formula, space group, functional, result
Mg₃ZrRh₄ intermetallic, #166, r2SCAN, absorption of a small sphere in water (400 to 700 nm) 18 μm²/μm³; absorption of a small sphere in water (700 to 1350 nm) 5.9 μm²/μm³
Y6Sc2Mg, P42/mnm, r2SCAN, volume 30.4 Å³/atom